Within PBEsol, a two-dimensional crystal of HfZrSe4 (+1.6% biaxial strain in its plane) is found to have an energy relative to the unstrained structure of 5.112 meV/atom and an avg. in-plane σ2D (tension > 0) of 1.253 N/m.
Na3WN3 in Cc (+1% biaxial strain in the (010) plane) was studied in PBE0@PBE, where its theoretical bandgap equals 3.49 eV.
tetragonal BaSrHf2O6 in P4/mmm was studied in PBEsol, where its volume equals 14.1 Å³ per atom.
Within PBE, Hf2ZrCr2N5 in I4/mmm (on the lattice of Hf2ZrTi2N5) is found to have a mean nearest-neighbour distance of 2.115 Å and a mean Cr-site bond distance (CN = 6) of 2.185 Å.